Simulation summary

Compound	Case	Method	Remark	Result
reaction Ir(MeCp)(cod)* + O* → Ir(MeCp)* + cyclo[CH(O)CH2CH2CHCHCH2CH2CH]* on Ir(111) precovered with 7.4 O per nm²	1.61 nm² cell, cod: 1,5-cyclooctadiene	harmonic transition-state theory on rev-vdW-DF2	this method missed its lab check on clean surfaces' barriers; includes a transfer of charge that depends on the cell, and is probably overstated; DFT didn't follow the whole path; may be too fast, as any rise to the separated fragments isn't counted	common logarithm of the rate constant of the forward reaction in s⁻¹ per site, at 200 °C and unit coverages -12.5; common logarithm of the rate constant of the forward reaction in s⁻¹ per site, at 300 °C and unit coverages -7.9; common logarithm of the rate constant of the forward reaction in s⁻¹ per site, at 400 °C and unit coverages -4.6
reaction HfCp(NH)Cl2* → Hf(HCl)CpNCl* on Hf/N-terminated HfN(100)	-	harmonic transition-state theory on optB88-vdW//rev-vdW-DF2	the same calculation in rev-vdW-DF2 missed its lab check on barriers; no saddle, and the path may rise further	log10 of the forward rate constant in s⁻¹ at 200 °C -18.6; log10 of the forward rate constant in s⁻¹ at 300 °C -12.8; log10 of the forward rate constant in s⁻¹ at 400 °C -8.7; log10 k_r (s⁻¹) for the reverse reaction at 300 °C 11.6
the reaction Co(acac)3* → Co(CH3C(O)CHC(CH2)O)(acac)2* + H* on Si-terminated CoSi2(111) precovered with 6.1 H per nm²	1.49 nm² cell, acac: acetylacetonate	harmonic transition-state theory on optB88-vdW//rev-vdW-DF2	the same calculation in rev-vdW-DF2 missed its lab check on clean surfaces' barriers; may be too fast, as any rise to the separated fragments isn't counted	log10 of the forward rate constant in s⁻¹ at 200 °C 7.4; log10 of the forward rate constant in s⁻¹ at 300 °C 8.8; log10 of the forward rate constant in s⁻¹ at 400 °C 9.7
step Al(N(CH3)2)Cl2* → AlCl2* + N(CH3)2* on the Al/Ru-terminated RuAl(110) surface	-	harmonic transition-state theory on r²SCAN+rVV10//rev-vdW-DF2	the same calculation in rev-vdW-DF2 missed its lab check on barriers; the slab's lower magnetic state isn't used	log10 of the forward rate constant in s⁻¹ at 200 °C 5.7; log10 of the forward rate constant in s⁻¹ at 300 °C 7.0; log10 of the forward rate constant in s⁻¹ at 400 °C 7.8; log₁₀(k_−1/s⁻¹), reverse step, per site with θ = 1 for each reacting adsorbate, T = 300 °C 12.3; base-10 logarithm of the reactive sticking coefficient at 300 °C 0.0
MoO2I2* + B* → MoO2I* + BI* on Mo(110) (23.2 B/nm² precoverage)	1.12 nm² surface supercell	harmonic transition-state theory on rev-vdW-DF2	this method missed its lab check on clean surfaces' barriers; the path may rise further; only an estimate, as no saddle converged; may be too fast, as any rise to the separated fragments isn't counted	common logarithm of the rate constant of the forward reaction in s⁻¹ per site, at 200 °C and unit coverages 4.7; common logarithm of the rate constant of the forward reaction in s⁻¹ per site, at 300 °C and unit coverages 6.0; common logarithm of the rate constant of the forward reaction in s⁻¹ per site, at 400 °C and unit coverages 7.0
reaction H2O* + I* → HI* + OH* on Al-terminated NiAl(100)	-	harmonic transition-state theory on optB88-vdW//rev-vdW-DF2	the same calculation in rev-vdW-DF2 missed its lab check on barriers; a lower minimum lies just before the saddle; no saddle was found on the path	common logarithm of the rate constant of the forward reaction in s⁻¹ per site, at 200 °C and unit coverages 5.9; common logarithm of the rate constant of the forward reaction in s⁻¹ per site, at 300 °C and unit coverages 7.3; common logarithm of the rate constant of the forward reaction in s⁻¹ per site, at 400 °C and unit coverages 8.2
reaction Ru(acac)2(CO)2* → Ru(CH3C(O)CHC(CH2)O)(acac)(CO)2* + H* on Ru(10-15)	acac: acetylacetonate	harmonic transition-state theory on r²SCAN+rVV10//rev-vdW-DF2	the same calculation in rev-vdW-DF2 missed its lab check on barriers; the barrier may be far too high, as the path may not begin at the reactant's lowest pose	log10 of the forward rate constant in s⁻¹ at 200 °C 10.3
the reaction SiClCH3* → CH3* + SiCl* on Ni/Si-terminated NiSi(010) (axes b < a < c)	-	harmonic transition-state theory on rev-vdW-DF2	this method missed its lab check on barriers	log10 of the forward rate constant in s⁻¹ at 200 °C 5.0; log10 of the forward rate constant in s⁻¹ at 300 °C 6.3; log10 of the forward rate constant in s⁻¹ at 400 °C 7.3; log₁₀(k_−1/s⁻¹), reverse step, per site with θ = 1 for each reacting adsorbate, T = 300 °C 3.9